Calculated properties

ScNiIn5 (space group P4/mmm) was studied in r²SCAN, where its wavelength (dip in reflectance) equals 430 nm and its reflectance (dip in reflectance) equals 59 %.
Within r²SCAN, rhombohedral intermetallic Sc$_4$MgRh$_2$Ga (space group R$\bar{3}$m) is found to have a wavelength (dip in reflectance) of 570 nm and a reflectance (dip in reflectance) of 34 %.